DFT results

Task: estimate the HSE06 with spin-orbit coupling where it matters, at 300 K result for Al$_{2}$MgN$_{4}$Si (Pc, monoclinic).
Answer: density of states effective mass for electrons m$_{de}$ with the HSE06 hybrid functional 0.35 m_0

Q: What does r2SCAN+U give for MoO$_{6}$V$_{3}$ (R$\bar{3}$, rhombohedral)?
A: The mass density is 5.22 g/cm3 and the energy relative to competing phases is 83 meV per atom.

Q: What does r2SCAN+rVV10 give for BiIn$_{2}$Sb (I$\bar{4}$2d, tetragonal)?
A: The shear modulus is 19 GPa and the Young's modulus E is 51 GPa.

Q: What does r2SCAN give for Ge$_{16}$MoO$_{48}$Sn$_{7}$ (P1, triclinic) (remark: the magnetic order is undecided)?
A: The net spin moment is 0.03 Bohr magnetons per atom.

Q: What does G0W0 with spin-orbit coupling give for hawleyite (CdS)?
A: The calculated electronic band gap is 2.32 eV.
As measured, it has a band gap of 2.42 eV (sphalerite, 298 K).

Q: What does r2SCAN give for a bixbyite In$_{2}$O$_{3}$(111) slab?
A: The ionization energy is 6.44 eV.
When In2O3 (Ia-3) is measured, the ionisation energy is 8.15 eV.

Task: estimate the r2SCAN+rVV10 result for Cs2Te2 (Pbam).
Answer: calculated electronic band gap 1.31 eV

Task: estimate the HSE06 result for CdO$_{6}$Sb$_{2}$ (P$\bar{3}$1m, trigonal) (remark: or more).
Answer: smallest HSE06-calculated vertical energy difference between the electron band and the next band near the CB edge 3 eV